Simulation summary

crystal  case  theory  remark  result
surface-fluorinated monoclinic HfO₂(1̄11) (F coverage: 18.3 atoms/nm²)  reaction Hf* + 4 F* + 3 NH3(g) → Hf vacancy + HfF(NH2)3(g) + 3 HF(g) at a top Hf atom (originally bonded to already come out onto the surface, 6.3 Å from its site, and has 6 F), reconstructed surface, 1.31 nm² cell  ωB97M-V//r2SCAN+rVV10  r2SCAN+rVV10 missed its lab check on which materials etch; the surface has many rebuilt forms, and lower ones may exist; the surface is metastable, as it has a lower form  total reaction energy per atom removed 6.47 eV
gas-phase dissociation SnMe(NH2)3 → Sn(NH2)3 + CH3  -  B2GP-PLYP-D3(BJ)//ωB97X-D3(BJ)  not checked against measurements  BDE at 0 K 2.73 eV
amorphous In-Ga-Zn oxide (In:Ga:Zn = 2:3:1)  Ga atom (neighbours O at 1.82, 1.84 and 1.94 Å; nearest metal In at 3.14 Å; 1.57 Å from the defect) with the most spin in its sphere at an O vacancy (charge +1; the missing O was bonded to 2 In and 1 Ga; nearest metals Ga at 1.6 Å, In at 2.5 Å, In at 2.6 Å, Zn at 2.9 Å and Ga at 2.9 Å)  HSE06 on r2SCAN geometries  not checked against measurements; a learned potential made the glass; this method's Ga and In couplings were 30 to 70% too small in two measured radicals; the isotropic part lacks core polarization; this form is never the stable one in HSE06  Fermi contact term of the ⁶⁹Ga nucleus 2023 MHz; principal value of A(⁶⁹Ga) with the smallest magnitude 1955 MHz; ⁶⁹Ga HFC tensor principal value of intermediate magnitude 1958 MHz; largest-magnitude principal component of the gallium-69 hyperfine interaction 2154 MHz
amorphous indium zinc oxide with an atomic In:Zn ratio of 5:1  O atom (bonded to 4 In; 2.95 Å from the defect) at interstitial H (charge +1; as a hydroxyl; nearest metals In at 2.6 Å, In at 2.7 Å, In at 2.9 Å, In at 3.0 Å and In at 3.2 Å)  r²SCAN  such values missed their lab check; a learned potential made the glass  ¹⁷O quadrupolar coupling constant C_Q 2.97 MHz; η (EFG) 0.32